[r²SCAN] Ir2Si on AlN(0001): areal energy density of the interface = 1.78 J/m2
[r2SCAN+rVV10] Pd (111) deposited on Nb₂O₅ (100) (B-type pentoxide structure) (remark: this method failed a lab check: a work of adhesion's change between two substrates): work of separation W_sep = 1.06 J/m2, work of adhesion (capped at twice the metal surface energy) = 1.06 J/m2, Young contact angle θY = 116 degrees